Simulation summary

- orthorhombic AgS<sub>4</sub>ScZr (No. 74), neutral v<sub>Ag</sub>, 28-atom supercell, elemental reference states: HSE06 (remark: doubtful: it includes the strain energy of another functional's geometry) E<sub>form</sub> 1.7 eV
- trigonal Co<sub>2</sub>La<sub>9</sub>Sn<sub>3</sub> (No. 164), neutral v<sub>La</sub> (14-fold site), 28-atom supercell, elemental reference states: SG4 (remark: doubtful: it includes the strain energy of another functional's geometry) E<sub>form</sub> 2.5 eV